DFT results

r²SCAN shifted to the HSE06 gap run on rhombohedral NpHO in #166 finished: zero-frequency electronic refractive index = 2.66, ion-clamped dielectric constant = 7.08, RI at 589 nm = 3.79, birefringence Δn at long wavelengths = 0.204, birefringence Δn at 589 nm = 0.678, direct-transition absorption onset at α = 1 × 10⁴ cm⁻¹ = 1.92 eV
r²SCAN shifted to the HSE06 gap run on monoclinic Ag2Sc2GeO6 in #12 finished: zero-frequency electronic refractive index = 2.00, ion-clamped dielectric constant = 4.00, RI at 589 nm = 2.05, birefringence Δn at long wavelengths = 0.077, birefringence Δn at 589 nm = 0.085, Abbe coefficient = 27
r²SCAN+rVV10 shifted to the HSE06 gap run on tetragonal HgF in #139 finished: zero-frequency electronic refractive index = 2.14, ion-clamped dielectric constant = 4.60, RI at 589 nm = 2.24, birefringence Δn at long wavelengths = 0.376, birefringence Δn at 589 nm = 0.459, direct-transition absorption onset at α = 1 × 10⁴ cm⁻¹ = 3.64 eV
r²SCAN shifted to the HSE06 gap run on trigonal K3AcPu2O9 in #156 finished: zero-frequency electronic refractive index = 2.09, ion-clamped dielectric constant = 4.36, RI at 589 nm = 2.20, birefringence Δn at long wavelengths = 0.010, birefringence Δn at 589 nm = 0.011, direct-transition absorption onset at α = 1 × 10⁴ cm⁻¹ = 2.90 eV